Simulation summary

Compound, Method, Remark, Nearest-neighbour distance to Au at the preferred adsorption site [angstrom], had at the global-minimum site (zero at the clean surface's outermost atom) [angstrom], QTAIM (Bader) charge at the minimum-energy site [e], "abs(ms) of the adatom from Hirshfeld partitioning, lowest-energy adsorption site [μB]"
single Nb atom adsorbed on Au(111), r2SCAN+rVV10, "the adatom is metastable, as it's lower once it enters or rearranges the surface", 2.58, 1.74, 1.12, 2.18